Calculated properties

| crystal | space group | functional | DOS within ~0.4 eV of EF [states/eV per atom] | spin polarization P close to the Fermi level [%] | maximum atom-resolved spin moment [μ_B] |
|---|---|---|---|---|---|
| AlFe2 | I4_1/amd, No. 141 | LDA | 0.918 | -47.55 | 2.180 |